Computed values

[PBEsol] ZrGeSi4O12 [C2]: calculated E_g = 4.74 eV
[HSE06@PBE] Bi6Te5Se [P3m1], +1% uniaxial strain along [1-100] (remark: doubtful: the k-points may have missed a band edge, or a crossing of bands): calculated E_g = 0.15 eV
[LDA (VWN)] Pt2Fe3 [Immm]: calculated E_g = 0.00 eV
[WC] Cs3TaO8 [I-42m]: calculated E_g = 3.24 eV